According to r²SCAN, Sn2GeO6 in #60 has an energy of formation of -1.81 eV per atom.

At the r2SCAN+rVV10 level, InSe in C2/m shows an energy of formation of -0.63 eV per atom. When InSe (phase not stated) is measured, the formation enthalpy is -118 kJ/mol (powder, 298.15 K, uncertainty 13 kJ/mol, auxiliary data not documented, oxygen combustion calorimetry).

According to r²SCAN, HfIr in #63 has an energy of formation of -1.02 eV per atom. In the lab, HfIr (phase not stated) shows a formation enthalpy of -196.1 kJ/mol (crystal structure not reported).

At the r²SCAN level, ordered Hf0.5Ti0.5N in #194 shows an energy of formation of -1.88 eV per atom.